compound; space group; case; method; ionization energy [eV]
AgLi2AsS4(100) slab; I-42m; slab thickness = 11.1 Å; r2SCAN+rVV10; 6.11
GaCuTe2(11-20) slab; P3m1; slab thickness = 4.2 Å; GGA-PBEsol; 5.13